Ba2SrGa3 (P-1, triclinic) by HSE06 hybrid DFT (remark: doubtful: it includes the strain energy of another functional's geometry) → BaGa–SrGa mixing energy (R-3m endmembers as reference) 0.183 meV/atom